Crystal; Symmetry; System; Theory; Remark; Result
single Mo atom adsorbed on Cu(110) at a biaxial strain of −1.5%; -; -; PBEsol; "not checked against measurements; the adatom is metastable, as it's lower once it enters or rearranges the surface; functionals disagree on its spin"; "hopping diffusion barrier in the easiest direction 0.176 eV; hopping diffusion barrier in the second easiest direction 1.661 eV; barrier for exchange with a surface atom 0.115 eV"
reaction CHFBr2(g) + e⁻ → CHFBr⁺(g) + Br⁻(g) + e⁻; -; -; PBE0-D3(BJ)//ωB97X-D3(BJ); not checked against measurements; thermochemical threshold energy at 0 K 7.83 eV
oxygen vacancy occupied by two hydrogen atoms in low-density amorphous InGaZnO4 (5.53 g/cm³); -; 8 sampled electron trap sites, EF at the CBM; HISS; "a learned potential made the glass; not checked against measurements"; "share of sites whose stable charge is +2 50 %; share of sites whose stable charge is 0 50 %"
quartz (SiO2); No. 154; Ag interstitial defect (Ag_i), charge 0, spin 1/2, about C2 symmetry, nucleus: Ag with 4 O at 2.36 to 2.58 Å and 1 Si at 2.46 Å, part of the defect and with the most spin; DD-PBE0 on HSE06 geometries; this charge is never the stable one; net spin on the atom (in its Voronoi cell) 0.349 electrons
hydroxylated m-HfO2(-111) with 2.3 terminal OH and 2.3 μ-OH per nm²; -; etch step HF(g) → F (on 1 Hf) + H (on 1 O) (HF splitting its H-F bond, starting over Hf and O), 1.31 nm^2 surface supercell; RPBE//r²SCAN+rVV10; not checked against measurements; reaction energy (from the separated reactants to the product) -1.17 eV
amorphous indium gallium zinc oxide with an atomic ratio of In:Ga:Zn = 4:1:1; -; "O atom (bonded to 3 In and 1 Ga; 3.19 Å from the defect) at an O vacancy (charge +2; the missing O was bonded to 2 In, 1 Ga and 1 Zn; nearest metals Ga at 2.3 Å, In at 2.3 Å, In at 2.5 Å, Zn at 2.7 Å and In at 3.6 Å)"; r2SCAN; "not checked against measurements; a learned potential made the glass; includes a lasting rearrangement of the glass; without the cell's charged background, about 0.2 eV higher per unit of positive charge; with the core hole its sign may differ"; "initial-state O 1s binding-energy shift (relative to its element's mean in the defect-free film) -0.06 eV; initial-state O 1s binding-energy shift (relative to the same atom without the defect) 0.05 eV"
tetragonal Ru2Al3; No. 139; native Ru interstitial (Ru_i); RPBE + dilute-defect thermodynamics; not checked against measurements; effective formation energy at low temperature (stoichiometric crystal) 5.65 eV
ML SnTe (structure type: SnS); -; zigzag strain: +4%, armchair axis: fixed, ions relaxed, initial structure: polar; PBEsol; "not checked against measurements; it has no polar well"; "valence band maximum relative to the vacuum above -4.117 eV; conduction band minimum relative to the vacuum above -3.712 eV"
H2F3⁻-mediated Si–N bond breaking in the Si(NHSiH3)2(OH)-NHSiH3 cluster model of silicon nitride in water; -; 3 extra explicit H2O, [etchant] = 1 M, associative pathway; ωB97M-V/SMD//B3LYP-D4; this method missed its lab check; "Gibbs energy of the reactant complex relative to the separated reactants (25 °C) 18.7 kJ/mol; Gibbs energy of the first transition state relative to the separated reactants (Si-F forms, 25 °C) 37.6 kJ/mol; Gibbs energy of the intermediate relative to the separated reactants (adduct, 25 °C) 6.4 kJ/mol; Gibbs energy of the product complex relative to the separated reactants (25 °C) -48.1 kJ/mol"
hydrogen interstitial near the interface between orthorhombic Hf0.5Zr0.5O2(100) and amorphous SiO2; -; 2.8 Å into the amorphous SiO2 from interface 2, bonded to 1 O at charge +1, bonded to 1 Si + 1 Zr at charge -1, Fermi level at the VBM of orthorhombic Hf0.5Zr0.5O2, against H2 molecules; r2SCAN; "one site in one model; its depth differs with its charge; not checked against measurements"; "formation energy (charge +1) -1.98 eV; formation energy (charge -1) 3.79 eV"
Ar–Ca pair (neutral atoms, isolated); -; lab energies for Ca on stationary Ar, classical scattering off the repulsive wall of the lowest electronic state found; scalar-relativistic r²SCAN; not checked against measurements; "nuclear stopping cross section (at 200 eV) 373 eV Å²; nuclear stopping cross section (at 601 eV) 616 eV Å²; nuclear stopping cross section (at 2003 eV) 933 eV Å²; nuclear stopping cross section (at 6010 eV) 1220 eV Å²"
a free-standing (001) film of 8 cation layers cut from β (C2/m) Ga2O3; -; indexed on a 12.2 × 3.0 × 5.8 Å cell, bare; PBEsol on r²SCAN+rVV10 geometries; not checked against measurements; "surface energy (mean of both faces) 1.42 J/m²; energy relative to the bulk β (C2/m) phase 206.6 meV per cation; magnitude of the difference between its faces' vacuum levels 0.00 eV"